DFT results

- yttrium sesquisulfide (Y2S3) (space group #62), (100) surface plane, outermost layer S, subsurface Y and S: DFT-r2SCAN outer atoms move out from slab middle (S) 0.08 Å
- Gd5Lu3O12 (space group #24), gadolinium–lutetium anti-site defect pair, charge: 0: DFT-r2SCAN energy to exchange two nearby atoms -0.03 eV
- Tb4N2Se3 (space group #12), neutral Tb vacancy, Wyckoff 4i, x = 0.44, y = 0, z = 0.15, terbium-rich growth: DFT-r2SCAN unrelaxed formation energy 9.15 eV
- monoclinic hafnium dioxide (space group #14), S atom occupying an O lattice site neighboring a C atom occupying an O lattice site: DFT-r2SCAN (remark: C_O–S_O(+6) may not be converged; a level of C_O–S_O may be missing) metastable transition level above valence band (+7/+6) -0.51 eV, metastable transition level above valence band (+6/+5) 2.08 eV